Simulation summary

According to r2SCAN, Nb1 Sn2 (space group I4/mmm, tetragonal) has an ab-plane ρ × λ of 15.37 10⁻¹⁶ Ω m² and a ρ0λ along c of 22.41 10⁻¹⁶ Ω m².
According to r2SCAN, Hf2 N1 Ta1 Ti1 (space group P4/mmm, tetragonal) has an ab-plane ρ × λ of 12.00 10⁻¹⁶ Ω m², a ρ0λ along c of 12.80 10⁻¹⁶ Ω m², a Hill-averaged Poisson ratio of 0.262, a vL (polycrystal) of 5.094 km/s, a transverse sound velocity vt of the polycrystalline aggregate of 2.894 km/s and a Debye temperature from elastic constants of 376.6 K.
At the r2SCAN level, Ru1 Sc1 Zn2 (space group I4/mmm, tetragonal) (constrained to the YRuZn₂ lattice) shows an ab-plane ρ × λ of 11.38 10⁻¹⁶ Ω m² and a ρ0λ along c of 17.49 10⁻¹⁶ Ω m².
At the PBEsol level, Cu2 Hf1 La1 (space group P4/mmm, tetragonal) shows an ab-plane ρ × λ of 8.085 10⁻¹⁶ Ω m² and a ρ0λ along c of 11.41 10⁻¹⁶ Ω m².
At the PBEsol level, Ru1 Y1 Zn1 (space group P-6m2, hexagonal) shows an ab-plane ρ × λ of 14.09 10⁻¹⁶ Ω m² and a ρ0λ along c of 18.19 10⁻¹⁶ Ω m².
According to PBEsol, Au1 La1 Y4 (space group P4/mmm, tetragonal) has an ab-plane ρ × λ of 12.96 10⁻¹⁶ Ω m², a ρ0λ along c of 16.67 10⁻¹⁶ Ω m², a Hill-averaged Poisson ratio of 0.283, a vL (polycrystal) of 3.422 km/s, a transverse sound velocity vt of the polycrystalline aggregate of 1.883 km/s and a Debye temperature from elastic constants of 204.0 K.
According to r2SCAN, Sc2RhSn (space group P4/mmm) has an ab-plane ρ × λ of 15.92 10⁻¹⁶ Ω m² and a ρ0λ along c of 15.04 10⁻¹⁶ Ω m².
At the PBEsol level, Ag1 Ba1 Si3 (space group I4mm, tetragonal) shows an ab-plane ρ × λ of 14.39 10⁻¹⁶ Ω m², a ρ0λ along c of 58.28 10⁻¹⁶ Ω m², a Hill-averaged Poisson ratio of 0.259, a vL (polycrystal) of 5.040 km/s, a transverse sound velocity vt of the polycrystalline aggregate of 2.875 km/s and a Debye temperature from elastic constants of 349.2 K.
At the r2SCAN level, In2 Sc1 (space group P6/mmm, hexagonal) shows an ab-plane ρ × λ of 21.03 10⁻¹⁶ Ω m² and a ρ0λ along c of 12.72 10⁻¹⁶ Ω m².
According to r2SCAN, MgHf2Zn (space group P4mm) has an ab-plane ρ × λ of 14.23 10⁻¹⁶ Ω m².
According to r2SCAN, Al1 V1 W1 (space group P3m1, trigonal) has an ab-plane ρ × λ of 15.97 10⁻¹⁶ Ω m² and a ρ0λ along c of 24.95 10⁻¹⁶ Ω m².
At the rev-vdW-DF2 level, B2 RuAl (space group Pm-3m) (-3.6% uniaxial strain along [001]) shows an ab-plane ρ × λ of 5.894 10⁻¹⁶ Ω m², a ρ0λ along c of 5.044 10⁻¹⁶ Ω m², a strain energy of 13.93 meV/atom and a uniaxial stress (tension positive) of -9.479 GPa.
At the PBEsol level, Al1 Au2 Ga1 Zr2 (space group P-6m2, hexagonal) shows an ab-plane ρ × λ of 28.82 10⁻¹⁶ Ω m², a ρ0λ along c of 4.912 10⁻¹⁶ Ω m², a Hill-averaged Poisson ratio of 0.312, a vL (polycrystal) of 4.546 km/s, a transverse sound velocity vt of the polycrystalline aggregate of 2.375 km/s and a Debye temperature from elastic constants of 302.9 K.
At the r2SCAN level, Ga2 Mg1 Nb1 (space group P4/mmm, tetragonal) shows an ab-plane ρ × λ of 12.33 10⁻¹⁶ Ω m² and a ρ0λ along c of 9.056 10⁻¹⁶ Ω m².
At the r2SCAN level, Ba1 Cu1 Ga2 (space group R-3m, rhombohedral) shows an ab-plane ρ × λ of 11.85 10⁻¹⁶ Ω m² and a ρ0λ along c of 19.19 10⁻¹⁶ Ω m².
At the PBEsol level, Ga1 Ge2 Ni1 Sr1 (space group I4mm, tetragonal) shows an ab-plane ρ × λ of 20.42 10⁻¹⁶ Ω m², a ρ0λ along c of 15.93 10⁻¹⁶ Ω m², a Hill-averaged Poisson ratio of 0.270, a vL (polycrystal) of 4.650 km/s, a transverse sound velocity vt of the polycrystalline aggregate of 2.612 km/s and a Debye temperature from elastic constants of 326.4 K.